Crystal	Case	Functional	Remark	Result
Cl⁺ formation from MoCl⁺ by Mo loss in the gas phase	-	ωB97M-V//ωB97X-D3(BJ)	not checked against measurements	0 K dissociation energy 8.84 eV
bare W(110)	reaction Hf(NMe2)4 → C8H23HfN4* + H* (by C-H scission; Hf(NMe2)4 = tetrakis(dimethylamido)hafnium) at a full inhibitor layer of (diethylamino)trimethylsilane (bound by SiMe3(NEt2) → SiC7H18N* + ½ H2; 2.0 per nm²), less one molecule per cell,, 1.48 nm² cell	optB88-vdW//r2SCAN+rVV10	not checked against measurements; an unconfirmed saddle	energy of the transition state with respect to the separated reactants -1.30 eV; energy barrier with respect to the adsorbed state 0.27 eV; increase in TS energy caused by the inhibitor, relative to the uninhibited surface, each at its best site 1.62 eV
clean (100)-oriented TiN surface	tricarbonyl(2,3-dimethylbutadiene)ruthenium adsorbed on a full inhibitor layer of pyridine (bound by pyridine → C5H4N* + ½ H2; 4.5 per nm²), 1.78 nm² cell	r2SCAN+rVV10	its electronic state is in doubt	shortest H–C distance between the molecule and an inhibitor (H in the molecule, C in the inhibitor) 2.53 Å; Δz of the precursor's Ru from the undisturbed layer's top heavy atom, positive above it 3.4 Å; total Bader charge of the adsorbed molecule -0.01 e
gas-phase reaction HfCl4 + cyclo[OSiH2OSiH2OSiH2OSiH2] → Hf(OSiH2OSiH2OSiH2OSiH2Cl)Cl3	second reactant: a molecular model of a siloxane ring of four Si; surface modeled: silica	PBE0-D3(BJ)//ωB97X-D3(BJ)	not checked against measurements; the new group bends back onto the metal, which a surface may not allow	298 K reaction enthalpy -25.2 kJ mol⁻¹
clean Si(100)-p(2×2) with buckled dimers	surface Si atom (bonded to 3 Si, and to Ta of the adsorbate; 0.3 Å below the adsorbate-free surface's top heavy atom) beside reacted TaCl5 (split into Cl4Ta (on Si) and Cl (on Si)), coverage 0.85 per nm²	r2SCAN ΔSCF on r2SCAN+rVV10 geometries	its lab check passed, but had no case like this; other products may be lower	BE(Si 2p3/2) relative to E_vac of the surface prior to adsorption (single-line experimental calibration) 104.38 eV; Si 2p3/2 BE shift from the substrate signal 0.13 eV; Si 2p3/2 initial-state shift vs. the substrate line 0.18 eV; relaxation contribution to the Si 2p3/2 chemical shift with respect to the substrate peak -0.05 eV
β-Si3N4(0001) with 6.0 NH2 and 6.0 NH per nm², after adsorbing 1.3 HF per nm²	1.50 nm² cell	r2SCAN+rVV10	-	mean Bader charge per added hydrogen atom bonded to 1 N 0.37 e; d(H-N), mean for added H bonded to 1 N 1.015 Å
adsorbed layer of CH₃C on Si-terminated NbSi₂(101̄2)	1.53 nm² cell	optB88-vdW//rev-vdW-DF2	not checked against measurements; the surface itself rearranges; lies above a mixture of thinner and denser layers in rev-vdW-DF2	adlayer formation energy per adsorbate at 5.2/nm², with gaseous CH₄ and H₂ as reference states 1.74 eV; adlayer formation energy per adsorbate at 9.1/nm², with gaseous CH₄ and H₂ as reference states 2.12 eV
Σ5 (210)[001] symmetric tilt grain boundary in C11b MoSi2	-	r2SCAN + Landauer transport	this method missed its lab check on pure metals' clean boundaries; sensitive to the cell, as the crystal has few channels	RA product 7.11 fΩ m²; 1 − T̄ (T̄ = mean electron transmission probability) 44.5 %; Landauer conductance per unit area 0.06254 ×10¹⁵ S/m²